Computed values

formula, symmetry, case, method, remark, result
vacancy-ordered double perovskite PdCs2Br6, -, -, PBE, -, electron band mass 0.53 m₀
CaCu5-type Co5La, "P6/mmm, No. 191", at 9 GPa, PBEsol, -, volume change -5.282 %
ordered Sc0.25In0.25Al0.5N, "P3m1, No. 156", at 1.5 GPa, PBEsol, -, cell parameter a 3.298 Å; unit-cell parameter c 10.60 Å; ρ 4.486 g/cm^3; mean nearest-neighbour distance 1.959 Å; smallest first-neighbour distance of indium 2.088 Å; longest In–X distance (X = first-shell neighbor) 2.195 Å
NiInHgO4, "Imma, No. 74", -, PBE+U, -, largest on-site spin moment 1.500 μB
Re2AgGa, P4/mmm, -, r2SCAN, -, volume per atom 14.9 A^3/atom
ordered Hf0.5Zr0.5SSe, "C2, No. 5", -, PW91, doubtful: it includes the strain energy of another functional's geometry, formation energy -1.17 eV atom⁻¹
Al2TlKF8, "Cmmm, No. 65", +2% biaxial strain in the (001) plane, HSE06@PBE, -, calculated energy gap 6.40 eV
ZrSi5N8, "I-4, No. 82", -1.5% biaxial strain in the (001) plane, LDA, -, cell parameter a 6.548 Å; unit-cell parameter c 6.684 Å; ρ 3.983 g/cm^3; mean nearest-neighbour distance 1.743 Å; smallest first-neighbour distance of silicon 1.693 Å; longest Si–X distance (X = first-shell neighbor) 1.791 Å